Relaxed structures from a DFT study of these cases:
- C on O's site with added H near the interface of amorphous SiO2 on amorphous InGaZnO4
- C on O's site near the interface of amorphous SiO2 on amorphous InGaZnO4

They can include metastable forms and reference structures, such as a clean host or a free molecule. Learned potentials proposed many of the starting structures, and made any amorphous part.

A periodic cell (CGa20In20O149Si35Zn20, charge +4), relaxed in r2SCAN:
245
Lattice="11 0 0 0 11 0 0 0 26.3236" pbc="T T T"
O 4.453 2.698 0.113
O 6.922 1.507 0.218
Si 9.55 10.105 0.152
In 4.628 4.962 0.338
O 1.594 7.322 0.501
O 7.978 9.732 0.533
Zn 0.23 5.805 0.628
O 10.033 0.543 0.741
Zn 8.832 2.062 0.694
Ga 6.454 10.801 0.741
O 2.113 10.266 0.758
O 2.09 2.437 0.928
O 9.226 6.082 0.879
O 10.431 8.97 0.919
In 0.992 0.79 1.666
In 8.983 7.791 1.866
Ga 1.063 8.62 1.912
C 6.511 5.915 2.117
O 8.722 3.194 2.24
O 0.577 4.776 2.29
O 3.901 4.987 2.31
Zn 2.157 3.702 2.37
O 6.104 10.655 2.491
Zn 4.617 9.292 2.803
O 2.643 8.398 2.882
Ga 10.305 3.594 3.021
O 7.005 5.414 3.005
O 10.856 7.46 3.062
O 0.665 10.225 3.113
O 0.25 2.017 3.214
O 5.764 2.602 3.156
O 3.508 10.892 3.207
Zn 3.544 6.759 3.474
O 8.256 8.7 3.507
Zn 7.625 2.501 3.634
O 5.259 7.651 3.577
Ga 4.571 3.855 3.695
O 2.987 2.913 3.897
Zn 7.451 10.348 3.906
In 5.031 0.884 4.083
Zn 0.562 5.873 4.091
Ga 2.238 9.963 4.12
O 8.477 0.877 4.432
In 10.644 0.629 4.713
O 10.142 4.462 4.66
O 2.372 6.06 4.839
In 9.848 8.178 4.837
Zn 6.614 7.702 4.871
O 5.915 10.287 5.152
O 4.838 4.658 5.338
O 8.253 6.886 5.327
O 1.772 0.516 5.389
O 7.263 3.144 5.544
Ga 2.607 2.147 5.556
O 2.801 9.002 5.625
O 10.663 9.8 5.735
In 8.245 4.949 5.764
O 4.434 1.86 5.906
O 0.141 6.922 6.02
Ga 3.23 5.037 6.272
Zn 4.768 9.185 6.254
O 10.248 1.847 6.417
Ga 1.903 7.527 6.371
O 1.886 3.653 6.454
Zn 10.882 3.683 6.466
In 8.121 1.379 6.565
Ga 5.633 3.476 6.699
O 6.176 7.954 6.967
O 3.098 6.492 7.348
In 1.982 10.448 7.298
O 8.258 10.469 7.334
O 9.546 4.868 7.393
O 6.733 4.895 7.538
O 6.202 1.775 7.649
Zn 10.113 9.78 7.634
Ga 10.249 6.615 7.672
Ga 4.515 0.984 7.787
O 2.703 1.429 7.844
O 4.124 10.179 7.77
O 4.101 3.951 7.855
Ga 7.5 8.902 7.892
O 9.189 8.054 8.029
O 1.426 8.528 7.965
Ga 2.377 3.136 8.436
Zn 5.688 6.665 8.441
O 8.558 2.297 8.522
O 0.354 10.948 8.541
Zn 10.421 1.634 8.553
Ga 7.949 4.072 8.747
O 0.536 3.242 8.845
O 0.516 6.064 8.857
In 2.315 7.085 9.36
Ga 6.741 1.547 9.501
O 4.34 7.726 9.492
O 6.877 9.223 9.6
O 4.938 0.822 9.726
Ga 10.768 4.642 9.791
O 6.587 3.384 9.929
Zn 4.802 4.158 9.877
In 4.773 9.681 9.935
O 8.95 5.034 9.959
O 3.096 3.077 10.193
Zn 0.871 9.813 10.193
O 6.274 6.186 10.38
O 3.479 5.607 10.531
O 2.806 10.232 10.787
O 7.597 0.782 10.896
O 10.235 10.551 10.884
O 1.348 8.096 11.04
In 8.325 9.753 11.041
In 3.092 1.235 11.111
Ga 7.905 5.947 11.258
Ga 4.758 6.781 11.327
O 9.72 2.662 11.448
O 0.517 5.052 11.408
Zn 2.342 4.338 11.513
O 8.928 7.422 11.664
In 7.699 2.688 11.943
Ga 10.53 1.061 11.952
O 1.234 1.766 12.018
O 4.773 8.598 11.997
O 5.625 2.557 12.313
In 0.126 7.006 12.373
O 7.545 4.719 12.578
Zn 10.517 3.966 12.703
In 2.68 9.012 12.768
O 4.54 5.803 13.037
O 7.585 9.571 12.957
O 3.546 1.175 13.143
O 2.169 6.946 13.349
O 2.444 4.238 13.435
O 9.875 0.158 13.473
Si 5.074 1.599 13.546
O 5.894 0.2 13.647
Zn 8.507 7.953 13.606
Ga 5.742 9.259 13.552
O 10.19 5.635 13.693
O 10.399 8.497 13.694
O 1.339 10.282 13.698
In 5.907 4.302 13.912
Si 3.089 5.698 13.869
Zn 7.86 0.245 14.03
In 1.867 2.157 14.075
O 8.169 2.186 14.066
O 10.804 2.771 14.173
Si 10.826 9.991 14.157
O 6.559 7.719 14.292
O 4.032 9.254 14.476
O 5.106 2.601 14.779
Si 9.419 2.657 15.03
Si 9.712 5.574 15.245
O 3.399 5.69 15.447
O 8.595 6.769 15.422
O 9.046 4.14 15.564
O 6.348 5.328 15.558
Si 6.929 6.787 15.584
O 10.434 10.134 15.736
O 2.031 2.128 16.05
Si 3.984 9.729 16.055
O 10.969 5.8 16.211
O 5.381 10.531 16.222
O 9.691 1.654 16.26
O 7.909 10.826 16.289
O 2.721 10.631 16.454
Si 9.512 0.095 16.646
O 6.507 7.523 16.944
O 4.396 3.744 16.977
Si 3.548 5.09 16.956
Si 6.52 0.171 17.144
O 4.05 8.477 17.058
Si 2.43 1.076 17.179
O 6.298 1.758 17.307
O 2.056 4.846 17.549
Si 0.587 5.504 17.664
Si 5.122 7.514 17.79
Si 4.98 2.549 17.863
O 4.367 6.106 17.918
O 3.779 1.47 18.02
O 9.831 10.85 18.195
O 1.232 0.94 18.266
O 0.733 6.946 18.376
O 10.596 4.572 18.555
O 6.574 10.472 18.598
Si 10.869 0.735 19.091
O 5.638 8.041 19.234
O 5.478 3.194 19.282
O 10.055 2.108 19.403
O 2.757 8.106 19.661
Si 5.944 9.545 19.75
Si 10.387 3.617 19.836
Si 1.339 7.331 19.8
O 4.491 10.052 20.291
O 3.218 3.891 20.366
Si 4.812 3.93 20.53
O 0.195 10.985 20.479
O 0.321 8.332 20.552
O 0.731 3.508 20.718
O 1.591 6.008 20.707
O 5.194 5.503 20.754
O 9.257 4.241 20.867
Si 3.454 8.952 20.854
O 6.904 9.491 21.043
Si 1.923 4.484 21.094
Si 0.693 9.712 21.316
O 2.285 9.73 21.65
O 4.205 7.856 21.835
O 5.239 3.19 21.905
Si 5.087 6.512 21.988
O 6.284 0.798 22.119
Si 8.995 3.975 22.431
O 6.595 6.956 22.385
Si 6.903 10.338 22.417
O 7.779 2.955 22.642
Si 6.307 2.292 22.678
O 2.164 4.463 22.712
O 10.96 9.674 22.742
O 8.458 10.564 22.805
O 10.334 3.481 23.178
O 8.944 7.998 23.235
O 8.522 5.353 23.331
O 4.461 5.736 23.327
Si 7.828 6.865 23.392
Si 9.523 9.524 23.39
O 6.141 9.643 23.668
Si 2.986 5.222 23.829
O 5.85 2.247 24.238
O 2.246 6.556 24.39
Si 10.832 3.518 24.727
O 1.179 2.631 24.933
O 7.202 6.885 24.928
O 9.767 9.927 24.927
In 5.54 8.295 24.97
O 3.16 4.197 25.149
O 3.012 9.016 25.058
O 10.916 5.058 25.237
O 3.095 0.903 25.271
O 9.413 3.106 25.536
In 8.474 5.047 25.617
Si 2.661 7.504 25.615
Si 2.687 2.489 25.708
Si 5.949 2.591 25.78
Si 3.246 10.424 25.932
O 6.522 4.136 26.054
O 4.226 7.001 26.072
O 4.877 10.059 26.314

A periodic cell (CGa20In20O149Si35Zn20, charge +4), relaxed in r2SCAN:
245
Lattice="11 0 0 0 11 0 0 0 26.3236" pbc="T T T"
O 6.852 4.832 0.133
Si 8.886 9.626 0.195
O 8.288 0.187 0.266
O 6.54 2.184 0.343
Ga 6.369 0.377 0.445
O 4.536 4.065 0.387
O 1.573 7.513 0.422
Zn 0.79 5.664 0.5
Zn 8.632 2.121 0.573
O 7.413 8.861 0.558
O 2.399 2.335 0.675
O 2.639 10.361 0.732
In 5.238 5.955 1.084
O 10.033 9.186 1.207
C 9.122 6.322 1.387
Zn 3.804 9.202 1.88
Zn 3.067 3.701 2.002
O 8.238 6.562 2.045
Ga 0.671 8.535 1.952
O 1.084 4.571 2.079
In 2.01 0.862 2.179
O 9.035 3.071 2.183
O 6.102 10.946 2.172
O 5.128 7.744 2.311
In 6.699 9.053 2.683
Ga 10.737 3.429 2.81
O 4.317 5.117 2.778
O 10.906 7.113 2.938
O 2.421 8.195 2.887
O 0.379 1.763 3.121
O 0.79 10.123 3.067
O 6.05 2.636 3.239
O 3.524 10.653 3.198
Zn 7.888 2.212 3.505
O 3.143 2.301 3.453
Zn 3.562 6.788 3.512
In 5.088 0.871 3.878
Ga 5.604 4.28 3.897
Zn 0.856 5.714 4.039
O 8.009 8.46 4.101
O 6.93 5.52 4.2
Ga 2.263 9.704 4.19
O 8.549 0.708 4.497
O 10.482 4.298 4.459
In 9.996 7.923 4.614
In 10.707 0.485 4.653
O 5.847 9.974 4.687
O 2.579 5.952 4.92
Zn 7.731 10.067 5.193
Ga 2.731 1.983 5.255
Zn 6.99 7.087 5.339
O 1.818 0.321 5.377
In 8.586 4.714 5.354
O 4.785 4.204 5.519
O 2.997 8.773 5.593
O 10.582 9.619 5.588
O 7.391 3.054 5.662
O 4.397 1.412 5.842
O 8.828 6.705 5.888
O 0.35 6.829 5.94
Zn 4.908 9.143 6.166
O 2.006 3.387 6.263
Ga 3.266 4.813 6.347
O 10.376 1.688 6.413
Ga 2.058 7.364 6.423
Zn 0.061 3.494 6.569
In 8.284 1.429 6.655
Ga 5.808 3.462 6.883
O 6.277 7.859 6.983
O 8.162 10.307 7.072
O 9.577 4.604 7.301
In 2.12 10.379 7.326
O 3.2 6.283 7.435
Ga 10.136 6.488 7.412
Zn 10.266 9.558 7.505
Ga 4.579 0.898 7.743
O 6.255 1.725 7.671
O 6.71 4.91 7.694
O 4.296 10.067 7.729
O 1.582 8.466 7.927
O 4.126 3.758 7.971
Ga 7.614 8.76 7.996
O 2.78 1.226 8.115
O 9.305 8.01 8.196
Zn 5.644 6.518 8.479
O 0.366 10.799 8.474
Zn 10.522 1.516 8.647
O 8.655 2.196 8.602
Ga 2.493 2.963 8.556
Ga 8.058 4.028 8.703
O 0.492 6.035 8.664
O 0.638 3.188 8.794
In 2.319 6.976 9.37
O 4.369 7.664 9.508
Ga 6.758 1.482 9.568
O 6.959 9.238 9.621
O 5.004 0.731 9.75
Ga 10.842 4.664 9.692
O 6.684 3.324 9.946
O 9.016 5.01 9.929
In 4.824 9.612 9.936
Zn 4.877 4.075 9.989
Zn 0.898 9.752 10.177
O 3.165 3.018 10.324
O 6.304 6.147 10.441
O 3.522 5.558 10.576
O 2.839 10.158 10.823
O 10.298 10.574 10.861
O 7.649 0.743 10.957
O 1.352 8.033 10.992
In 8.407 9.727 11.089
In 3.14 1.151 11.158
Ga 7.961 5.913 11.246
O 0.573 5.039 11.335
O 9.767 2.629 11.44
Ga 4.79 6.749 11.365
Zn 2.382 4.305 11.578
O 8.957 7.405 11.673
In 7.747 2.679 11.95
Ga 10.584 1.048 11.981
O 1.287 1.74 12.049
O 4.819 8.57 12.022
O 5.662 2.582 12.331
In 0.152 6.986 12.351
Zn 10.564 3.947 12.648
O 7.614 4.708 12.598
In 2.721 8.994 12.795
O 7.622 9.539 12.984
O 4.584 5.795 13.087
O 3.584 1.184 13.197
O 2.208 6.947 13.341
O 9.9 0.124 13.466
O 2.466 4.261 13.507
O 5.938 0.212 13.604
Si 5.119 1.618 13.565
Zn 8.529 7.918 13.626
Ga 5.778 9.259 13.574
O 10.232 5.602 13.652
O 10.428 8.468 13.684
O 1.361 10.247 13.723
Si 3.13 5.72 13.915
Zn 7.891 0.242 14.017
In 5.985 4.321 13.956
In 1.906 2.172 14.113
O 8.21 2.179 14.078
O 10.839 2.759 14.145
Si 10.844 9.958 14.166
O 6.585 7.762 14.403
O 4.071 9.257 14.5
O 5.156 2.621 14.802
Si 9.472 2.646 15.027
Si 9.772 5.561 15.21
O 8.649 6.748 15.403
O 3.437 5.789 15.493
O 9.113 4.133 15.565
O 6.38 5.354 15.617
Si 6.991 6.804 15.661
O 10.4 10.094 15.733
O 1.973 2.1 16.096
O 0.052 5.826 16.135
Si 4.043 9.781 16.064
O 5.375 10.696 16.149
O 9.752 1.635 16.251
O 7.902 10.882 16.326
O 2.729 10.609 16.47
Si 9.518 0.086 16.654
O 4.354 3.832 17.038
Si 3.599 5.237 17.021
Si 6.497 0.291 17.124
O 6.671 7.52 17.067
O 4.247 8.59 17.119
Si 2.429 1.047 17.203
O 6.306 1.883 17.29
O 2.103 5.087 17.635
Si 0.581 5.622 17.639
Si 4.957 2.604 17.869
Si 5.276 7.613 17.892
O 3.793 1.482 17.988
O 4.475 6.22 17.968
O 9.858 10.817 18.196
O 1.278 0.866 18.338
O 0.521 7.085 18.341
O 10.611 4.593 18.446
O 6.431 10.609 18.58
Si 10.875 0.71 19.106
O 10.073 2.11 19.302
O 5.402 3.153 19.34
O 5.735 8.198 19.348
O 2.579 8.262 19.601
Si 10.361 3.631 19.71
Si 1.184 7.445 19.755
Si 5.863 9.76 19.818
O 4.357 10.1 20.338
O 3.112 3.872 20.412
O 0.113 0.011 20.547
O 1.514 6.057 20.512
Si 4.706 3.88 20.575
O 0.639 3.57 20.682
O 9.172 4.232 20.683
O 5.101 5.449 20.735
O 0.2 8.366 20.657
Si 3.323 8.976 20.854
Si 1.816 4.576 21.032
O 6.807 10.105 21.084
Si 0.588 9.748 21.425
O 4.028 7.787 21.745
O 2.183 9.727 21.733
O 5.077 3.115 21.957
Si 4.949 6.482 21.951
Si 8.908 4.024 22.244
O 6.469 6.937 22.249
O 7.671 3.045 22.492
O 1.938 4.736 22.644
Si 6.824 10.548 22.638
O 8.852 8.078 22.743
O 10.861 9.774 22.88
O 6.138 0.974 23.031
Si 6.198 2.582 22.96
O 8.397 10.697 23.042
O 10.22 3.541 23.075
O 8.539 5.444 23.069
Si 7.799 6.934 23.092
O 4.376 5.653 23.273
Si 9.381 9.479 23.402
O 6.143 9.386 23.511
Si 2.975 5.028 23.813
O 5.915 3.283 24.419
Si 10.532 3.469 24.651
O 2.993 3.63 24.67
O 7.445 6.958 24.715
O 2.379 6.23 24.78
O 2.919 0.894 24.881
O 2.904 9.069 24.874
O 0.698 2.428 25.012
O 9.347 9.27 25.017
O 10.73 5 25.323
In 6.024 8.503 25.264
Si 2.293 2.34 25.371
O 9.079 3.155 25.355
In 8.573 5.281 25.378
Si 2.752 7.591 25.578
Si 3.333 10.497 25.592
O 4.992 10.416 25.883
Si 5.888 3.52 26.009
O 4.355 7.376 26.065

A periodic cell (CGa20In20O149Si35Zn20, charge +3, net moment 1 μB), relaxed in r2SCAN:
245
Lattice="11 0 0 0 11 0 0 0 26.3236" pbc="T T T"
O 4.815 10.156 0.11
O 6.877 1.676 0.237
Si 9.385 9.984 0.172
O 7.714 9.807 0.316
O 4.726 3.327 0.43
Zn 0.533 5.632 0.515
O 1.751 7.296 0.596
O 9.886 0.442 0.729
Zn 8.818 2.086 0.68
O 1.988 2.376 0.706
In 5.302 5.346 0.689
O 2.01 10.237 0.731
Ga 6.367 0.02 0.796
O 9.617 5.881 0.893
O 10.218 8.89 1.053
In 0.871 0.763 1.607
C 6.671 7.054 1.693
O 5.996 7.999 1.944
Ga 1.09 8.634 1.885
In 9.054 7.423 2.043
Zn 2.611 3.651 2.12
O 8.915 3.175 2.246
O 0.938 4.691 2.245
O 4.209 5.288 2.506
O 6.16 0.04 2.597
O 2.84 8.493 2.837
Ga 10.54 3.619 2.924
Zn 4.698 9.449 2.963
O 6.066 3.066 3.069
O 0.034 7.409 3.099
O 0.701 10.157 3.107
O 0.278 1.942 3.2
O 3.551 10.985 3.181
Zn 3.204 6.723 3.255
In 4.821 1.526 3.584
Zn 7.807 2.457 3.647
O 8.409 8.627 3.609
O 3.147 2.808 3.699
Ga 5.502 4.66 3.773
Zn 7.383 10.228 3.932
O 6.908 5.829 4.06
Ga 2.286 10.071 4.126
Zn 0.657 5.831 4.175
O 8.439 0.759 4.464
O 10.252 4.483 4.572
O 5.778 9.099 4.577
In 10.642 0.658 4.739
In 10.081 8.294 4.832
O 2.452 6.097 4.873
Zn 6.952 7.577 5.029
O 1.788 0.573 5.337
Ga 2.691 2.187 5.369
O 4.803 4.541 5.455
O 7.346 3.138 5.576
In 8.286 5.027 5.554
O 2.775 9.027 5.601
O 4.48 1.7 5.775
O 8.69 7.056 5.873
O 10.798 9.887 5.851
O 0.267 6.976 6.041
Zn 4.782 9.018 6.241
O 1.924 3.603 6.347
Ga 3.227 5.014 6.277
O 10.247 1.875 6.404
Zn 10.907 3.701 6.482
Ga 1.964 7.569 6.464
In 8.146 1.395 6.584
Ga 5.692 3.473 6.735
O 6.221 7.858 7.051
O 8.162 10.389 7.154
In 1.952 10.492 7.24
O 9.498 4.837 7.324
O 3.125 6.457 7.384
Ga 10.066 6.682 7.511
O 6.207 1.769 7.632
O 6.71 4.895 7.575
Ga 4.539 0.943 7.668
Zn 10.039 9.856 7.683
O 4.22 10.135 7.665
O 2.743 1.366 7.879
O 4.095 3.885 7.883
Ga 7.527 8.839 7.939
O 1.575 8.608 8.057
O 9.247 8.155 8.31
Ga 2.416 3.08 8.419
O 8.569 2.264 8.534
Zn 5.7 6.575 8.471
O 0.338 10.996 8.538
Zn 10.441 1.689 8.592
Ga 7.973 4.056 8.691
O 0.431 6.175 8.733
O 0.571 3.312 8.754
In 2.3 7.032 9.381
Ga 6.705 1.512 9.512
O 4.343 7.677 9.517
O 6.863 9.242 9.609
O 4.929 0.78 9.681
Ga 10.786 4.75 9.673
O 6.601 3.352 9.919
Zn 4.804 4.107 9.88
O 8.954 4.99 9.945
In 4.758 9.647 9.874
Zn 0.892 9.741 10.108
O 3.084 3.035 10.205
O 6.28 6.158 10.416
O 3.482 5.564 10.538
O 2.812 10.184 10.772
O 7.605 0.739 10.881
O 10.264 10.451 10.892
In 8.339 9.691 11.026
In 3.107 1.183 11.082
O 1.358 8.055 11.053
O 0.522 5.04 11.33
Ga 7.92 5.901 11.254
Ga 4.755 6.759 11.331
O 9.735 2.57 11.423
Zn 2.334 4.301 11.506
O 8.926 7.382 11.676
Ga 10.545 0.975 11.934
In 7.716 2.652 11.909
O 1.242 1.696 12.002
O 4.761 8.567 12.019
O 5.644 2.521 12.31
In 0.124 6.975 12.363
Zn 10.537 3.907 12.616
O 7.567 4.672 12.577
In 2.681 8.983 12.768
O 7.581 9.535 12.944
O 4.544 5.768 13.045
O 3.559 1.145 13.124
O 2.434 4.215 13.431
O 2.171 6.916 13.356
O 9.883 0.108 13.475
Si 5.083 1.572 13.543
O 10.193 5.567 13.636
Zn 8.501 7.925 13.604
Ga 5.736 9.233 13.554
O 5.899 0.172 13.658
O 10.4 8.447 13.713
O 1.34 10.232 13.737
In 5.925 4.274 13.904
Si 3.091 5.669 13.873
Zn 7.866 0.218 13.983
In 1.87 2.119 14.042
O 8.18 2.149 14.047
O 10.814 2.744 14.135
Si 10.821 9.941 14.178
O 6.561 7.716 14.333
O 4.037 9.238 14.504
O 5.109 2.58 14.775
Si 9.438 2.618 14.999
Si 9.726 5.526 15.191
O 8.606 6.716 15.388
O 9.065 4.099 15.544
O 3.403 5.675 15.453
O 6.343 5.305 15.558
Si 6.944 6.757 15.599
O 10.391 10.083 15.751
O 2.065 2.099 16.012
O 0.001 5.781 16.127
Si 3.999 9.721 16.078
O 9.711 1.615 16.23
O 5.363 10.578 16.244
O 7.887 10.825 16.364
O 2.71 10.588 16.485
Si 9.497 0.072 16.663
O 4.363 3.74 17.007
Si 3.553 5.112 16.975
O 6.57 7.477 16.986
O 4.125 8.484 17.095
Si 6.494 0.187 17.198
Si 2.428 1.058 17.161
O 6.282 1.778 17.371
O 2.053 4.929 17.574
Si 0.568 5.562 17.614
Si 5.184 7.508 17.831
Si 4.942 2.549 17.902
O 4.407 6.107 17.932
O 3.757 1.45 18.027
O 1.211 0.975 18.226
O 9.842 10.852 18.214
O 0.645 7.037 18.279
O 10.557 4.632 18.487
O 6.494 10.489 18.657
Si 10.864 0.791 19.073
O 10.021 2.158 19.323
O 5.37 3.179 19.346
O 5.686 8.035 19.284
Si 1.197 7.428 19.727
O 2.676 8.094 19.653
Si 10.333 3.67 19.762
Si 5.917 9.548 19.829
O 3.145 4.186 20.337
O 0.209 8.493 20.434
O 4.443 9.963 20.384
O 0.239 0.124 20.494
O 0.678 3.562 20.645
Si 4.714 3.95 20.579
O 1.294 6.107 20.654
O 9.162 4.276 20.756
O 5.34 5.429 20.87
Si 3.387 8.855 20.898
Si 1.784 4.633 21.053
O 6.882 9.604 21.125
Si 0.646 9.795 21.297
O 2.221 9.661 21.683
O 4.075 7.691 21.839
O 4.909 3.078 21.935
Si 5.035 6.418 22.102
O 6.196 0.866 22.309
Si 8.834 4.027 22.31
O 7.494 3.177 22.508
Si 6.83 10.407 22.535
O 6.474 6.98 22.589
O 1.961 4.629 22.664
O 10.88 9.792 22.709
Si 6.099 2.393 22.762
O 10.127 3.373 23.02
O 8.907 8.054 23.037
O 8.373 10.636 22.994
O 8.567 5.424 23.25
O 4.404 5.516 23.34
Si 7.847 6.912 23.389
Si 9.477 9.544 23.399
O 6.015 9.643 23.701
Si 2.957 4.963 23.857
O 5.739 2.481 24.346
Si 10.642 3.292 24.552
O 0.818 2.189 24.715
O 2.398 6.227 24.737
O 3 3.622 24.8
O 7.481 6.998 25.005
O 9.757 9.678 24.98
O 10.995 4.777 25.147
O 2.993 8.946 25.099
O 3.064 0.821 25.216
In 5.96 8.5 25.305
Si 2.293 2.279 25.411
O 9.269 2.983 25.396
In 8.746 5.102 25.562
Si 2.86 7.426 25.702
Si 6.012 2.902 25.864
Si 3.198 10.358 25.934
O 6.859 4.326 25.964
O 4.466 7.114 26.088

A periodic cell (CGa20In20O149Si35Zn20, charge +3, net moment 1 μB), relaxed in r2SCAN:
245
Lattice="11 0 0 0 11 0 0 0 26.3236" pbc="T T T"
O 6.834 1.602 0.231
Si 9.388 10.028 0.151
O 4.61 3.061 0.434
Zn 0.449 5.621 0.409
O 4.596 10.247 0.375
O 7.772 9.84 0.451
In 5.007 5.13 0.638
O 1.497 7.287 0.552
O 9.916 0.492 0.664
Zn 8.745 2.063 0.657
O 1.855 2.46 0.726
O 1.841 10.24 0.747
Ga 6.3 10.951 0.808
O 8.813 5.572 0.908
O 10.198 8.926 1.06
C 7.936 6.212 1.577
In 0.827 0.806 1.652
O 6.725 5.938 1.715
Ga 0.972 8.642 1.911
Zn 2.3 3.729 2.146
O 8.811 3.151 2.235
O 0.629 4.788 2.179
In 8.937 7.899 2.362
O 3.917 5.203 2.453
Zn 4.472 9.462 2.584
O 6.08 10.753 2.59
O 2.627 8.504 2.822
Ga 10.393 3.608 2.992
O 3.414 0.04 3.208
O 0.318 2.041 3.248
O 5.797 2.763 3.21
O 10.865 7.551 3.242
O 0.577 10.265 3.153
Zn 3.569 6.929 3.536
Zn 7.649 2.592 3.63
Ga 4.603 4.028 3.722
O 3.034 3.007 3.773
O 8.327 9.008 3.961
In 4.952 1.052 4.053
Zn 0.598 5.916 4.082
O 5.051 8.139 4.056
Ga 2.182 10.036 4.099
Zn 7.338 10.558 4.079
O 8.534 1.02 4.458
O 10.25 4.466 4.639
In 10.637 0.662 4.751
Zn 6.704 7.68 4.794
O 2.381 6.152 4.872
O 8.298 6.696 4.852
In 9.851 8.222 5.17
O 1.768 0.63 5.405
Ga 2.565 2.264 5.393
O 4.842 4.763 5.397
O 5.934 10.768 5.396
O 7.241 3.203 5.572
O 2.692 9.092 5.616
In 8.296 4.943 5.76
O 4.347 2.012 5.926
O 10.784 9.89 5.875
Zn 4.805 9.236 5.971
O 0.188 6.891 6.109
Ga 3.212 5.103 6.289
O 1.912 3.678 6.441
Ga 1.91 7.6 6.411
O 10.237 1.899 6.453
Zn 10.919 3.711 6.453
In 8.075 1.43 6.557
Ga 5.607 3.54 6.719
O 6.249 7.986 6.864
In 1.989 10.505 7.281
O 9.567 4.891 7.398
O 3.049 6.526 7.391
O 8.266 10.571 7.452
O 6.753 4.962 7.573
O 9.183 8.078 7.644
O 4.187 10.14 7.647
Ga 4.56 0.947 7.67
O 6.182 1.862 7.653
Ga 10.286 6.608 7.736
Zn 10.108 9.912 7.723
Ga 7.482 8.968 7.824
O 4.1 4.032 7.896
O 2.777 1.374 8.041
O 1.461 8.591 8.057
Ga 2.447 3.122 8.443
Zn 5.762 6.686 8.396
Zn 10.435 1.706 8.529
O 8.554 2.325 8.529
O 0.391 0.03 8.59
O 0.597 3.292 8.829
Ga 7.944 4.086 8.77
O 0.476 6.148 8.997
In 2.361 7.096 9.389
Ga 6.758 1.545 9.492
O 4.416 7.689 9.462
O 6.93 9.127 9.573
O 5.01 0.756 9.689
Ga 10.803 4.628 9.828
In 4.801 9.653 9.834
Zn 4.838 4.197 9.883
O 6.605 3.377 9.958
O 8.981 5.012 9.981
Zn 0.935 9.776 10.146
O 3.159 3.089 10.225
O 6.308 6.147 10.409
O 3.495 5.631 10.569
O 2.859 10.186 10.752
O 7.644 0.758 10.872
O 10.271 10.442 10.888
In 3.139 1.196 11.021
In 8.334 9.721 11.03
O 1.405 8.081 11.088
Ga 7.931 5.91 11.293
Ga 4.806 6.766 11.346
O 9.77 2.608 11.435
O 0.571 5.001 11.44
Zn 2.406 4.321 11.543
O 8.959 7.389 11.662
Ga 10.568 0.985 11.908
In 7.75 2.654 11.939
O 1.273 1.683 11.98
O 4.804 8.567 11.999
O 5.692 2.515 12.338
In 0.176 6.964 12.381
O 7.582 4.673 12.604
Zn 10.573 3.898 12.705
In 2.719 8.987 12.763
O 7.614 9.535 12.953
O 3.595 1.119 13.075
O 4.579 5.761 13.059
O 2.207 6.909 13.379
O 9.909 0.115 13.453
Si 5.103 1.549 13.541
O 2.486 4.198 13.465
Ga 5.775 9.216 13.549
Zn 8.544 7.919 13.601
O 5.928 0.155 13.671
O 10.191 5.582 13.655
O 10.437 8.451 13.695
O 1.373 10.247 13.722
In 5.93 4.246 13.923
Si 3.128 5.662 13.895
Zn 7.893 0.214 14.016
In 1.914 2.07 14.03
O 8.215 2.146 14.074
O 10.856 2.712 14.174
Si 10.851 9.95 14.153
O 6.604 7.684 14.307
O 4.08 9.202 14.49
O 5.093 2.548 14.781
Si 9.474 2.603 15.033
Si 9.752 5.529 15.215
O 8.635 6.717 15.418
O 3.448 5.669 15.472
O 9.116 4.09 15.573
O 6.387 5.28 15.563
Si 6.972 6.74 15.591
O 10.416 10.075 15.722
O 2.075 2.052 16.007
O 0.043 5.793 16.126
Si 4.034 9.675 16.068
O 9.73 1.592 16.259
O 5.398 10.525 16.254
O 7.911 10.804 16.348
O 2.744 10.549 16.444
Si 9.522 0.038 16.658
O 4.376 3.706 17.013
Si 3.581 5.087 16.988
O 6.578 7.471 16.964
Si 2.458 1.003 17.142
O 4.128 8.434 17.083
Si 6.523 0.153 17.203
O 6.3 1.744 17.378
O 2.076 4.923 17.582
Si 0.59 5.551 17.617
Si 5.202 7.477 17.825
Si 4.957 2.514 17.909
O 4.445 6.068 17.947
O 3.781 1.404 18.013
O 1.258 0.862 18.215
O 9.873 10.765 18.198
O 0.637 7.013 18.308
O 10.571 4.594 18.448
O 6.55 10.45 18.657
Si 10.902 0.705 19.047
O 10.08 2.087 19.225
O 5.709 8.001 19.272
O 5.365 3.146 19.357
O 2.678 8.089 19.641
Si 10.336 3.595 19.691
Si 1.209 7.408 19.749
Si 5.952 9.509 19.823
O 3.121 4.118 20.339
O 4.471 9.947 20.341
O 0.241 0.086 20.495
O 0.231 8.461 20.486
O 0.639 3.548 20.636
Si 4.693 3.909 20.591
O 9.079 4.09 20.631
O 1.325 6.08 20.664
O 5.304 5.391 20.894
Si 3.407 8.857 20.873
Si 1.768 4.59 21.055
O 6.901 9.517 21.125
Si 0.677 9.779 21.322
O 2.26 9.678 21.666
O 4.08 7.693 21.815
O 4.887 3.032 21.942
Si 5.02 6.416 22.105
O 6.213 0.799 22.18
Si 8.787 3.937 22.196
Si 6.874 10.365 22.515
O 7.454 3.12 22.571
O 6.466 6.98 22.564
Si 6.061 2.284 22.738
O 1.935 4.572 22.668
O 10.944 9.799 22.752
O 8.94 8.078 22.892
O 8.435 10.659 22.895
O 10.089 3.361 22.972
O 8.574 5.405 22.968
Si 7.917 6.897 23.222
O 4.349 5.553 23.355
Si 9.497 9.549 23.357
O 6.143 9.643 23.753
Si 2.897 5.005 23.861
O 5.631 2.202 24.305
Si 10.543 3.279 24.522
O 0.791 2.286 24.709
O 2.255 6.263 24.69
O 2.958 3.701 24.869
O 7.692 6.857 24.85
O 9.683 9.644 24.958
O 10.711 4.801 25.179
O 2.935 8.924 25.207
O 2.938 0.833 25.271
O 9.152 2.869 25.294
In 8.44 4.909 25.264
In 6.078 8.357 25.323
Si 2.251 2.327 25.453
O 6.559 4.216 25.733
Si 5.868 2.721 25.804
Si 2.728 7.391 25.763
Si 3.082 10.365 26.012
O 4.216 6.932 26.3
